PBEsol run on paramontroseite VO2 [Pnma] finished: D(E) averaged from about 0.4 eV below to about 0.4 eV above EF = 0.512 states/eV per atom, spin polarisation near the Fermi level = 86.07 %, largest single-site spin moment (m_max) = 0.840 μ_B
PBEsol run on C₃Nb₂VW [R3m] finished: D(E) averaged from about 0.4 eV below to about 0.4 eV above EF = 0.410 states/eV per atom
PBEsol run on Ba₂Ga₃Mg₆ [P31m], neutral Ga monovacancy, 33-atom cell finished: D(E) averaged from about 0.4 eV below to about 0.4 eV above EF = 0.659 states/eV per atom
HSE06 run on AlB2-type B₂Mo finished: D(E) averaged from about 0.4 eV below to about 0.4 eV above EF = 0.381 states/eV per atom
GAM run on Al₆Cu₅Rh [Cmmm] finished: D(E) averaged from about 0.4 eV below to about 0.4 eV above EF = 0.177 states/eV per atom
HSE06 run on NiAgCu2Al6 [Cm], neutral Al vacancy (site 5 of 6), 30-atom cell finished: D(E) averaged from about 0.4 eV below to about 0.4 eV above EF = 0.183 states/eV per atom
HSE06 run on AlCoNiRu [I4̄m2], neutral Ni-on-Ru antisite defect, 32-atom cell finished: D(E) averaged from about 0.4 eV below to about 0.4 eV above EF = 0.310 states/eV per atom, spin polarisation near the Fermi level = -20.39 %, net spin magnetisation per cell = 31.47 μ_B, largest single-site spin moment (m_max) = 2.260 μ_B
SCAN+rVV10 run on Al₂C₂HfV₃ [P3m1], neutral C monovacancy (next to 3 Hf and 3 V), 32-atom cell finished: D(E) averaged from about 0.4 eV below to about 0.4 eV above EF = 0.583 states/eV per atom